With r2SCAN+rVV10 with HSE06 band edges, we obtain for Fm-3m Cu (111)/Pn-3m SiC2N4 (111) (remark: this method failed a lab check: a barrier's change between two metals on one substrate) an electron barrier of 2.69 eV and a hole barrier of 2.87 eV. Calculations on I4/mmm TiAl3 (101)/I-42d CuGaTe2 (110) with r2SCAN+rVV10 with HSE06 band edges (remark: this method failed a lab check: a barrier's change between two metals on one substrate) yield an electron barrier of 0.575 eV and a hole barrier of 0.625 eV. With r2SCAN+rVV10 with HSE06 band edges, we obtain for Sb2Te3 monolayer in contact with VSe2 (remark: this method failed a lab check: a barrier's change between two contacts, against spectra) an electron barrier of 0.424 eV and a hole barrier of 0.310 eV. Calculations on Fm-3m TaC (100)/F-43m AgI (100), fit 2 with r2SCAN+rVV10 with HSE06 band edges (remark: this method failed a lab check: a barrier's change between two metals on one substrate) yield an electron barrier of 0.742 eV and a hole barrier of 1.53 eV.